Calculated properties

crystal  space group  system  functional  remark  result  observed
RbK2CrO4  I-42m, no. 121  -  r2SCAN+U  the magnetic order is undecided  largest local moment 0.77 Bohr magnetons; spontaneous magnetization 0.00 T; energy gain of the FM state over the most stable alternative spin configuration 0.0 meV per magnetic atom  -
CuZnBS3  C222_1, no. 20  -  hybrid DFT (HSE06)  -  calculated E_g 2.98 eV  -
Mn4Rh  I4/m, no. 87  -  DFT (PBE)  -  magnetic polarisation J (μ_0M) from DFT-PBE 0.00 T  -
RhZr2Se6  P-31m, no. 162  -  DFT (r2SCAN)  -  volume per atom 25.2 Å3/atom  -
CsLaYCl7  Cmcm, no. 63  -  r2SCAN+rVV10  -  heat of formation -2.68 eV atom⁻¹  -
FeO2  I-42d  -  r2SCAN+U  -  heat of formation -0.97 eV atom⁻¹  -
VO2  Imma, no. 74  -  r2SCAN+U  -  heat of formation -2.32 eV atom⁻¹  V2O4 (P21/c): formation enthalpy = -342 kcal/mol (298 K)
CaCO3  P21/c  -  DFT (r2SCAN)  -  B_0 66 GPa  CaCO3 (calcite, R-3c): bulk modulus = 71 GPa
Tl2HgTiSe4  I-42m  -  r2SCAN with spin-orbit coupling  -  r²SCAN band gap including spin–orbit coupling 1.20 eV  -
rock-salt NpSe  -  element: Se, temperature: 1200, vacancies: 2  PET-OMat, by classical dynamics  an upper limit  log₁₀ D_tr of Se (or upper bound) at 1200 K for a vacancy fraction of 2% on its sublattice (universal-potential MD) -8.38 cm²/s  -
K2NiF4-type Ba2SnO4  -  -  hybrid DFT (HSE06)  -  heat of formation -2.40 eV atom⁻¹  -
Cs3AuTe  R-3, no. 148  -  DFT (PBE)  -  crystal density 3.71 g/cm³; ΔE vs. competing phases 61 meV atom⁻¹; cohesive energy E_c 2.21 eV atom⁻¹  -
Ta2WIr3Ge3  Imm2, no. 44  -  DFT (PBE)  -  volume per atom 18.0 Å3/atom  -
FeRhO3  R3m, no. 160  -  r2SCAN+U  -  heat of formation -1.31 eV atom⁻¹  -
PrGa  Cmcm, no. 63  -  DFT (r2SCAN)  -  crystal density 6.48 g/cm³; ΔE vs. competing phases -19 meV atom⁻¹; DOS at the Fermi level 0.81 per eV per atom  -
RbYMg2Se4  R-3m, no. 166  -  G₀W₀@r2SCAN  -  minimum direct gap from r²SCAN-based G₀W₀ 4.06 eV; smallest vertical gap minus band gap by single-shot GW on r2SCAN orbitals 0.17 eV  -